optB88-vdW//rev-vdW-DF2 gives CHOH* dissociation to CH* + OH* on Al3Ti(110)-Al (remark: the same calculation in rev-vdW-DF2 missed its lab check) an activation energy from the adsorbed reactant of 0.01 eV.
r2SCAN+rVV10//rev-vdW-DF2 predicts that the dissociation of adsorbed SiCl2I into adsorbed SiClI and adsorbed Cl on the Si-terminated (021) surface of C49-TiSi2 (indexed with a < c < b) (remark: the same calculation in rev-vdW-DF2 missed its lab check; the surface itself rearranges; a bond is so stretched that an adsorbate may be little more than its pieces; the barrier may be far too high, as the path may not begin at the reactant's lowest pose) has an activation energy from the adsorbed reactant of 0.63 eV.
rev-vdW-DF2 gives the reaction NiH(tmeda)Cl* → Ni(tmeda)Cl* + H* on Al/Ni-terminated NiAl(110) (tmeda: tetramethylethylenediamine) (remark: this method missed its lab check; further bonds break past the saddle) an activation energy from the adsorbed reactant of 0.50 eV.
optB88-vdW//rev-vdW-DF2 gives CH3C* → CH3* + C* on Si-terminated tetragonal MoSi2(112) (remark: the same calculation in rev-vdW-DF2 missed its lab check) an activation energy from the adsorbed reactant of 2.39 eV.
RPBE//rev-vdW-DF2 predicts that the reaction NH3* → NH2* + H* on Mo(110) precovered with 12.5 NH per nm² (1.12 nm² cell) has an activation energy from the adsorbed reactant of 1.12 eV, a reverse reaction barrier with respect to separately adsorbed products of 1.36 eV, a transition-state energy referenced to the vapour-phase reactant of 1.22 eV and an E_TS(covered) − E_TS(clean), both relative to the gas phase of 0.96 eV.
rev-vdW-DF2 predicts that the N-transfer step from adsorbed CH3N to the W(110) surface, CH3N* → CH3* + N* (remark: this method missed its lab check) has an activation energy from the adsorbed reactant of 1.59 eV.
optB88-vdW//rev-vdW-DF2 gives the reaction cyclo[C(CCH2)CCCHCH]* → CH2CC(C)CHCHC* on Ni/Si-terminated NiSi(111) (remark: the same calculation in rev-vdW-DF2 missed its lab check; the surface itself rearranges; the barrier may be too low, as DFT didn't follow the whole path; a much lower path may exist) an activation energy from the adsorbed reactant of 2.03 eV.
RPBE//rev-vdW-DF2 gives *RuO2 → *RuO + *O on RuAl(100) (Al-terminated) (remark: an earlier saddle may be higher; only an estimate, as no saddle converged) an activation energy from the adsorbed reactant of 0.71 eV and a transition-state energy referenced to the vapour-phase reactant of -4.69 eV.